According to r2SCAN meta-GGA, cadmium lanthanum nitride (CdLa2N2) (I4/mmm) (remark: doubtful: two programs disagree under PBEsol) has a mean nearest-neighbour (NN) spacing of 2.431 angstrom, a cell parameter along the c axis of 14.29 angstrom and a mean distance d_avg of the 2 nearest atoms from the Cd site of 2.447 angstrom. According to r2SCAN meta-GGA, Mg3Cd2O5 (Immm) (on the lattice of Mg3Zn2O5) has a mean nearest-neighbour (NN) spacing of 2.037 angstrom and a mean distance d_avg of the 6 nearest atoms from the Cd site of 2.226 angstrom. According to r2SCAN meta-GGA, B2 IrAl ((110) biaxial strain, ε_∥ = +2.25%, ε_⊥ = 0) has a mean nearest-neighbour (NN) spacing of 2.612 angstrom, a d_min(Al–first shell) of 2.612 angstrom and a distance from aluminum to the furthest atom in its first coordination sphere of 2.650 angstrom. At the r2SCAN meta-GGA level, RbAsS2 (Cc) ((010) biaxial strain, ε_∥ = +2%, ε_⊥ = 0) shows a mean nearest-neighbour (NN) spacing of 2.482 angstrom, a d_min(Rb–first shell) of 3.278 angstrom and a distance from rubidium to the furthest atom in its first coordination sphere of 3.728 angstrom. According to r2SCAN meta-GGA, intermetallic HfRh2Zn (Fm-3m) (lattice fixed to that of HfAu2Zn) has a mean nearest-neighbour (NN) spacing of 2.831 angstrom and a mean distance d_avg of the 8 nearest atoms from the Rh site of 2.831 angstrom. At the r2SCAN meta-GGA level, ordered Mg0.25Cd0.75S0.75Se0.25 (P3m1) ((0001) biaxial strain, ε_∥ = +2.4%, ε_⊥ = 0) shows a mean nearest-neighbour (NN) spacing of 2.580 angstrom, a d_min(S–first shell) of 2.552 angstrom and a distance from sulfur to the furthest atom in its first coordination sphere of 2.591 angstrom. According to r2SCAN meta-GGA, intermetallic HfZrZn (P6_3/mmc) (lattice fixed to that of HfZrAl) has a mean nearest-neighbour (NN) spacing of 2.856 angstrom and a mean distance d_avg of the 11 nearest atoms from the Zn site of 3.032 angstrom. At the r2SCAN meta-GGA level, infinite-layer SrCuO2 ((001) biaxial strain, ε_∥ = +1.6%, ε_⊥ = 0) shows a mean nearest-neighbour (NN) spacing of 2.145 angstrom, a d_min(Sr–first shell) of 2.629 angstrom and a distance from strontium to the furthest atom in its first coordination sphere of 2.629 angstrom. At the HSE06+D3 level, AlSCl (P3m1) (ε = +1.5% along [1-100], all other strain components zero) shows a mean nearest-neighbour (NN) spacing of 2.152 angstrom. According to r2SCAN meta-GGA, CdPb2SeTe2 (I-4m2) (lattice fixed to that of CdHg2SeTe2) has a mean nearest-neighbour (NN) spacing of 2.718 angstrom and a mean distance d_avg of the 4 nearest atoms from the Pb site of 2.850 angstrom. At the r2SCAN meta-GGA level, ordered Mg0.5Hg0.5Se0.75Te0.25 (P3m1) ((0001) biaxial strain, ε_∥ = +2%, ε_⊥ = 0) shows a mean nearest-neighbour (NN) spacing of 2.663 angstrom, a d_min(Se–first shell) of 2.594 angstrom and a distance from selenium to the furthest atom in its first coordination sphere of 2.725 angstrom. According to r2SCAN meta-GGA, lead diselenide (I4/mcm) (ε = +1.5% along [100], all other strain components zero) has a mean nearest-neighbour (NN) spacing of 2.656 angstrom, a d_min(Se–first shell) of 2.381 angstrom and a distance from selenium to the furthest atom in its first coordination sphere of 2.381 angstrom.